Computed values

* ScZr3Ru4 (space group #166): MACE-MPA-0 (machine-learned potential) (remark: without LO-TO splitting) ω_max(Γ) 244 cm^-1
* Bi3AsTe3 (space group P21/m), (010) surface, 4.3 Å film: HSE06 (remark: doubtful: it includes the strain energy of another functional's geometry) surface energy per unit area 0.15 J m-2
* CaAl2O4 (calcium monoaluminate) (space group #11): DD-r²SCANH computed largest energy gap near the Fermi level 8.728 eV, computed energy gap between occupied and unoccupied states 8.728 eV
* Sn8Si7C (space group P1): HSE06 N(E) within ~0.4 eV of EF 0.088 states/eV per atom
* ordered Sn0.4Ge0.6 (space group #12), Sb_Ge (site 2 of 3), substitution level 1/18: r²SCAN substitution energy 0.37 eV
* UPTe (space group #139), (100) surface, 4.0 Å slab: PBEsol average nearest-neighbor distance 2.687 angstrom, z_max − z_min of the slab's atomic positions 3.904 angstrom, minimum atomic pair distance r_min 2.417 angstrom
* Hf5Fe4Zn (space group #123), (110) surface, 6.6 Å slab: PBEsol surface energy per unit area 2.29 J m-2
* SnSi2As4 (space group #111), Bi_Sn, substitution level 1/4: LDA (remark: doubtful: it includes the strain energy of another functional's geometry) substitution energy 0.80 eV
* Cs4Au2AsSb (space group #38), Se_Sb, substitution level 1/4: r²SCAN cell length a 6.891 angstrom, length of lattice vector b 11.32 angstrom, lattice parameter c 7.954 angstrom, avg. dopant–NN distance (2 neighbors) 2.661 angstrom, change in average atomic volume -2.457 %
* Mg5In (space group Cmmm), neutral Mg vacancy (site 3 of 3), 36-atom cell: r²SCAN N(E) within ~0.4 eV of EF 0.417 states/eV per atom
* Y5Ge3 (space group #193), Si_Ge, substitution level 1/12: PBEsol N(E) within ~0.4 eV of EF 0.648 states/eV per atom
* ZrTiPdIn (space group #99), (110) surface, 10.6 Å slab: HSE06 N(E) within ~0.2 eV of EF 0.553 states/eV per atom
* Sn3Ge3Si2 (space group Pmm2), Ga substituting for Sn (next to 4 Si), 1 in 12: mBEEF (remark: doubtful: it includes the strain energy of another functional's geometry) substitution energy -0.16 eV
* ScHfZr6 (space group #38): MACE-MPA-0 (machine-learned potential) GH 41.01 GPa, aggregate Young's modulus Y (VRH) 107.1 GPa, ν_VRH 0.306, polycrystalline longitudinal sound velocity 4.615 km/s, polycrystalline transverse sound velocity 2.440 km/s, θD from the mean sound velocity 284.6 K
* Zn2In4Se7S (space group #6): rev-vdW-DF2 enthalpy of formation -0.52 eV atom⁻¹
* KBaSb (space group #216), (110) surface, 17.3 Å slab: HISS computed bandgap 1.46 eV